{"formula": "RuCoSi2", "sg": "P4/mmm", "xc": "r2SCAN meta-GGA", "DOS within ~0.2 eV of EF [states/eV per atom]": 0.427, "Fermi-surface average of vF [10⁵ m/s]": 4.025}
{"formula": "Pd2CuAu", "sg": "P3m1", "xc": "r2SCAN meta-GGA", "DOS within ~0.2 eV of EF [states/eV per atom]": 0.676, "Fermi-surface average of vF [10⁵ m/s]": 4.584, "ħω_p (directional average) [eV]": 5.750, "Drude ħω_p (ab-plane component) [eV]": 6.051, "Drude plasma energy ħω_p along the c axis [eV]": 5.094, "⟨ρλ⟩ (orientational average) [10⁻¹⁶ Ω m²]": 9.069}
{"formula": "Ti2AlN", "sg": "P63/mmc", "case": "-3% (0001) biaxial strain", "xc": "AM05", "DOS within ~0.2 eV of EF [states/eV per atom]": 0.442, "energy difference ΔE with respect to the unstrained lattice [meV per atom]": 27.89, "half-trace of the in-plane stress tensor (compression negative) [GPa]": -12.10}
{"formula": "HfZr3N4", "sg": "P4/mmm", "xc": "DFT (PBEsol)", "DOS within ~0.2 eV of EF [states/eV per atom]": 0.308, "shear modulus (VRH average) [GPa]": 162.2, "E_Hill [GPa]": 406.1, "elastic stiffness c11 [GPa]": 473.8, "elastic stiffness c12 [GPa]": 230.1, "elastic stiffness c13 [GPa]": 110.9}
{"formula": "HfNbN", "sg": "P4/nmm", "xc": "DFT-LDA", "DOS within ~0.2 eV of EF [states/eV per atom]": 0.472}
{"formula": "beta-brass (CuZn)", "sg": "Pm-3m", "xc": "DFT (PBEsol)", "DOS within ~0.2 eV of EF [states/eV per atom]": 0.244, "Fermi-surface average of vF [10⁵ m/s]": 13.49, "shear modulus (VRH average) [GPa]": 38.07, "E_Hill [GPa]": 104.7, "elastic stiffness c11 [GPa]": 148.0, "elastic stiffness c12 [GPa]": 136.2, "experiment": "shear modulus = 36.9 GPa (298 K, Hill average of single-crystal elastic constants, ultrasonic), C11 = 127.9 GPa (beta-brass, single crystal, 298 K, ultrasonic pulsing), C12 = 109.7 GPa (single crystal); CuZn (bcc): Young's modulus = 98.067 GPa (polycrystal)"}
{"formula": "CsCl-type AlRu", "xc": "r2SCAN meta-GGA", "DOS within ~0.2 eV of EF [states/eV per atom]": 0.758, "Fermi-surface average of vF [10⁵ m/s]": 5.803, "ħω_p (directional average) [eV]": 7.947, "⟨ρλ⟩ (orientational average) [10⁻¹⁶ Ω m²]": 5.659}
{"formula": "Mo2CSi", "sg": "P-6m2", "xc": "DFT (PBE)", "DOS within ~0.2 eV of EF [states/eV per atom]": 0.395, "Fermi-surface average of vF [10⁵ m/s]": 4.115}
{"formula": "Ti2AlC MAX phase", "sg": "P63/mmc", "case": "+1.5% (0001) biaxial strain", "xc": "DFT (PBE)", "DOS within ~0.2 eV of EF [states/eV per atom]": 0.348, "energy difference ΔE with respect to the unstrained lattice [meV per atom]": 6.179, "half-trace of the in-plane stress tensor (compression negative) [GPa]": 4.780}
{"formula": "alpha-Zr", "sg": "P63/mmc", "case": "under 4 GPa pressure", "xc": "DFT (PBEsol)", "DOS within ~0.2 eV of EF [states/eV per atom]": 1.011, "Fermi-surface average of vF [10⁵ m/s]": 3.485, "ħω_p (directional average) [eV]": 4.366, "Drude ħω_p (ab-plane component) [eV]": 4.168, "Drude plasma energy ħω_p along the c axis [eV]": 4.738, "⟨ρλ⟩ (orientational average) [10⁻¹⁶ Ω m²]": 11.56}
{"formula": "TaWMo2", "sg": "Cmm2", "xc": "revPBE", "DOS within ~0.2 eV of EF [states/eV per atom]": 0.443, "Fermi-surface average of vF [10⁵ m/s]": 7.055}
{"formula": "VNbCN", "sg": "Pmm2", "xc": "DFT (PBEsol)", "DOS within ~0.2 eV of EF [states/eV per atom]": 0.685, "Fermi-surface average of vF [10⁵ m/s]": 2.768, "shear modulus (VRH average) [GPa]": 179.2, "E_Hill [GPa]": 451.7, "ħω_p (directional average) [eV]": 4.247, "⟨ρλ⟩ (orientational average) [10⁻¹⁶ Ω m²]": 9.046}